Calculations on AgTiZr2 in P4_2/mmc, #131 with DFT (PBEsol) yield a C33 of 217.0 GPa, a C44 of 36.63 GPa, a Poisson's ratio (Voigt–Reuss–Hill average) of 0.322, a v_L (polycrystal) of 4.946 km s⁻¹, an isotropic aggregate V_S of 2.534 km s⁻¹ and a Debye temperature from elastic constants of 315.6 K.

Calculations on Al5Co4Pt in P4/mmm, #123 with DFT (PBEsol) yield a C33 of 272.8 GPa, a C44 of 126.8 GPa, a Poisson's ratio (Voigt–Reuss–Hill average) of 0.264, a v_L (polycrystal) of 6.585 km s⁻¹, an isotropic aggregate V_S of 3.731 km s⁻¹ and a Debye temperature from elastic constants of 541.5 K.